Simulation summary

When BiTeS [P1] is calculated with LDA (remark: doubtful: it includes the strain energy of another functional's geometry), the mixing energy relative to BiS2 and BiTe2 in the P-1 structure is 23.44 meV atom⁻¹.